Calculated properties

We ran DFT-LDA on a free-standing 2D crystal of ZrSHCl (R3m, No. 160) (1 layer) and found that its directionally averaged hole effective mass (harmonic mean) is 0.640 m_0.
We ran GGA-PBEsol on Ca2ZnNAs (P2_1/m, No. 11) and found that its directionally averaged hole effective mass (harmonic mean) is 0.201 m_0, its Hill-averaged shear modulus G_H is 40.68 GPa, its E_Hill is 101.2 GPa, its Poisson's ratio (Voigt–Reuss–Hill average) is 0.244 and its longitudinal sound velocity v_l (polycrystalline) is 5.426 km s⁻¹.